Q: What does LDA give for MoCo2Pt [I4/mmm]?
A: The DOS near E_F (about ±0.4 eV) is 1.240 states/eV per atom and the largest on-site spin moment is 0.608 μ_B.

Task: estimate the r2SCAN result for ZrRhP [Pnma].
Answer: formation energy -1.40 eV atom⁻¹

Task: estimate the HISS+SOC result for LaAu2Li2 [I4/mmm].
Answer: volume per atom 21.5 Å³/atom

Q: What does MACE-MPA-0 (machine-learned potential) give for Mg2FePN4 [Fmm2]?
A: The Debye characteristic temperature from elastic data is 661.9 K.

Q: What does r2SCAN give for TaPCl [Cm]?
A: The DOS near E_F (about ±0.2 eV) is 0.269 states/eV per atom.

Task: estimate the PBEsol result for K2TiBr4I2 [C2/m] (remark: doubtful).
Answer: CBM effective mass 1.58 mₑ

Task: estimate the HSE06 result for LuNiGa5 [P4/mmm].
Answer: bulk elastic modulus 88 GPa

Q: What does PBEsol give for NbMoRuCo [F-43m] (under uniaxial strain of -1.2% in the [111] direction)?
A: The orbital moment of the most magnetic element is 0.037 μ_B, the strain-induced change in total energy is 1.058 meV/atom and the applied uniaxial stress (σ > 0 for tension) is -2.666 GPa.

Task: estimate the HSE06 result for Ni7Pd2 [P-62m] (remark: doubtful: the cell isn't fully relaxed).
Answer: magnetic moment per atom 0.77 μB/atom

Q: What does MVS give for ordered TaCo6Al0.5Ga0.5 [I4/mmm]?
A: The magnetic moment per atom is 0.74 μB/atom.

Task: estimate the MACE-MPA-0 (machine-learned potential) result for V6GaRh [Pm-3].
Answer: Voigt–Reuss–Hill shear modulus 65.81 GPa, E_Hill 173.7 GPa, elastic constant C11 258.4 GPa, elastic constant C12 111.2 GPa, elastic constant C44 61.08 GPa and Poisson's ratio (Voigt–Reuss–Hill average) 0.319

Q: What does HSE06 give for ordered Mg0.25Cd0.25Zn0.5Se [I-42m]?
A: The volume per atom is 25.3 Å³/atom.

Q: What does DSH give for C18H8N4O2 [P21/c] (under an applied pressure of 2 GPa)?
A: The calculated E_g^dir is 2.710 eV.

Task: estimate the MACE-MPA-0 (machine-learned potential) result for MnBeSeTe [P3m1].
Answer: bulk elastic modulus 45 GPa

Task: estimate the SG4 result for IrSn8 [P-62m].
Answer: DOS near E_F (about ±0.2 eV) 0.481 states/eV per atom

Q: What does PET-OMat-S (machine-learned potential) give for PuAu5 [P6/mmm]?
A: The formation energy is -0.26 eV atom⁻¹.

Task: estimate the EAM (force field) result for Zr5Ni4Al [P4/m].
Answer: lowest zone-center optical phonon frequency (negative if imaginary) 84.04 cm^-1

Q: What does r2SCAN give for LiH3N3C3Se3Cl [R3m]?
A: The formation energy is -0.16 eV atom⁻¹.

Q: What does HSE06 give for Mg3PbH2 [Cmcm]?
A: The lowest zone-center optical phonon frequency (negative if imaginary) is 48.11 cm^-1.

Task: estimate the vdW-DF3-opt1 result for ordered Ba0.25Sr0.75O2 [Fmmm] (uniaxial strain ∥ [001]: -3%, transverse dimensions constant).
Answer: calculated E_g^dir 2.093 eV

Task: estimate the PBEsol result for CsTaF6 [R-3].
Answer: ρ_calc 3.425 g/cm3, mean nearest-neighbour distance 2.046 Å, unit cell dimension a 6.462 Å and average nearest-neighbor distance at the 6-coordinate Cs site 2.972 Å

Q: What does r2SCAN50 give for AgNCO [Pm]?
A: The calculated E_g^dir is 5.952 eV and the median photon energy hν for optical transitions is 9.976 eV.

Q: What does HSE06 give for LaOs2Hg2C [P4/mmm]?
A: The volume per atom is 18.1 Å³/atom.

Task: estimate the r2SCAN result for ThTlAuSe3 [Cmcm].
Answer: formation energy -1.18 eV atom⁻¹

Q: What does r2SCAN give for BaCaPb [Pnma] (under an applied pressure of 2 GPa)?
A: The unit cell dimension a is 8.756 Å, the cell length b is 5.270 Å, the c is 9.504 Å, the ρ_calc is 5.825 g/cm3, the mean nearest-neighbour distance is 3.328 Å and the distance from barium to the closest atom in its first coordination shell is 3.552 Å.

Q: What does PET-MAD-S 1.6 (machine-learned potential) give for InGaAlAs3 [P3m1] (remark: without LO-TO splitting)?
A: The top zone-centre optical mode is 363 cm^-1.

Task: estimate the MACE-MPA-0 (machine-learned potential) result for Sr4Rh2Au2CN [I4/mmm].
Answer: Voigt–Reuss–Hill shear modulus 24.63 GPa, E_Hill 64.04 GPa, elastic constant C11 66.33 GPa, elastic constant C12 31.83 GPa, elastic constant C13 28.86 GPa and elastic constant C33 223.6 GPa

Q: What does HSE12s give for ordered RbPbP0.5As0.5 [P3m1]?
A: The calculated band gap E_g is 0.73 eV.

Q: What does r2SCAN-L give for CoAl2SO8 [Cmmm] (ε_biax = +0.8% in the (001) plane)?
A: The largest on-site spin moment is 0.669 μ_B.

Task: estimate the r2SCAN result for Fe2CrMn [Fm-3m] (remark: doubtful).
Answer: elastic constant C12 85.57 GPa, elastic constant C44 56.93 GPa, largest on-site spin moment 2.976 μ_B, Poisson's ratio (Voigt–Reuss–Hill average) 0.342, v_L (polycrystal) 4.361 km/s and shear sound speed (polycrystalline) 2.136 km/s

In experiments on VGe2 (P6222), a = 4.806, c = 6.634 Å (C40 (CrSi2 type), metastable, synthesized at high pressure, X-ray powder diffraction).
Q: What does r2SCAN give for vanadium digermanide [P6222]?
A: The unit cell dimension a is 4.777 Å, the c is 6.563 Å, the ρ_calc is 7.536 g/cm3, the mean nearest-neighbour distance is 2.584 Å, the distance from vanadium to the closest atom in its first coordination shell is 2.588 Å and the maximum distance from V to its first-shell neighbors is 2.765 Å.

Q: What does MACE-MPA-0+D3(BJ) (machine-learned potential) give for ordered InTe0.5Se0.5 [P-6m2]?
A: The formation energy is -0.38 eV atom⁻¹.